Simulation summary

- wurtzite GaN with Zn on 8.33% of the cation sites and Zr on 8.33% of the cation sites, stress-free, one quasi-random Ga40Zn4Zr4N48 cell, single domain: LDA (remark: the same calculation in r2SCAN+rVV10 missed its lab check) piezoelectric coefficient d<sub>33</sub> 5.4 pm/V, piezoelectric coefficient d<sub>31</sub> -2.5 pm/V, piezoelectric coefficient d<sub>15</sub> -3.9 pm/V, effective d33,f of a film clamped by its substrate, along c 3.76 pm/V
- HfN (Fm-3m), oxygen trapped by the nitrogen vacancy: PBEsol on rescaled r2SCAN geometries (remark: not checked against measurements) common logarithm of the vacancy content per matrix atom that puts half of the O in O–vacancy complexes at 100 °C -54.5, common logarithm of the vacancy content per matrix atom that puts half of the O in O–vacancy complexes at 400 °C -30.5, common logarithm of the vacancy content per matrix atom that puts half of the O in O–vacancy complexes at 800 °C -19.5
- bare W(110), reaction Mo(CO)6 → Mo(CO)5* + CO* at a full inhibitor layer of 3-hexyne (bound by hexyne → C6H9* + ½ H2; 3.4 per nm²), 1.48 nm² cell, gas at 10 Pa: transition-state theory on optB88-vdW//r2SCAN+rVV10 (remark: not checked against measurements; a structure isn't fully relaxed; from a constrained structure, not a true saddle; with estimated vibrations) Arrhenius parameter E<sub>a</sub> for the rate constant from the adsorbed state at 250 °C 2.62 eV, log10 of the rate constant from the adsorbed state in s⁻¹ at 250 °C -15.3, log10(r<sub>fwd</sub> / s⁻¹) per site at 250 °C, reverse reaction neglected -23.4
- Hf(MeCp)2Me(OMe) adsorbed on amorphous Al2O3 with 7.2 OH per nm², adsorbed as the whole molecule, 0.45 per square nanometre: HSE06-D3//r2SCAN+rVV10 (remark: not checked against measurements; one small patch, and a learned potential made the glass; the surface is metastable, as it has a lower form; a bond of the surface opens) adsorption energy, negative when adsorption is favourable -1.60 eV
- CO adsorbed on GaN(0001), with OH on three in four of the top Ga atoms and H2O on the rest, coverage 0.95 per nm², reacted: CHO2 (with OH from the surface, on Ga): r2SCAN+rVV10 (remark: not checked against measurements; the slab has an unscreened polarization field; the surface is metastable, as it has a lower form; other products may be lower) reactive chemisorption energy, gas-phase reference (negative = exothermic) -1.07 eV
- the aqueous reaction H3PO4 + Si(OH)4 → H2O + Si(OH)3(OP(O)(OH)2), undissociated molecules at 1 mol/L in pure water, no explicit solvent: LC-ωPBE-D3(BJ)/SMD//B3LYP-D4 (remark: checked against only a few measurements) ΔG<sub>rxn</sub> at 25 °C 5.6 kJ/mol
- elementary step Co(CO)<sub>4</sub>* + * → Co(CO)<sub>3</sub>* + CO* on Co(0001): RPBE//rev-vdW-DF2 (remark: a ligand is bound by another atom than usual; it probably has a faster way to split; further bonds break past the saddle) activation energy from the adsorbed reactant 0.06 eV
- tetragonal (P42/nmc) phase of Hf<sub>0.5</sub>Zr<sub>0.5</sub>O<sub>2</sub> doped with Be on 3.12% of cation sites, with 1.56% of the O sites vacant for charge compensation, ε<sub>xx</sub> = ε<sub>yy</sub> = +2% referred to the polar phase's (001) plane, this phase's own lowest-energy orientation, one SQS realization, Zr<sub>16</sub>Hf<sub>15</sub>BeO<sub>63</sub>: r²SCAN (remark: not checked against measurements; the tetragonal cell is distorted, and is tetragonal only on average) mean electronic dielectric constant 4.58